First-principles data

In5As3Se3 (space group Pmm2, No. 25); r²SCAN+rVV10, harmonic; lowest optical phonon frequency ω_opt(Γ) in r2SCAN (< 0 if imaginary): 30 cm^-1; frequency of the top phonon branch at Γ at the r2SCAN level, ignoring LO-TO splitting: 242 cm^-1; softest cell-doubling zone-boundary phonon in r2SCAN (imaginary frequencies given as negative): 10 cm^-1; phonon ω_min (r2SCAN, negative if imaginary, else 0): 0 cm^-1; upper limit of the r2SCAN phonon spectrum: 248 cm^-1; mean phonon wavenumber at the r²SCAN level: 140 cm^-1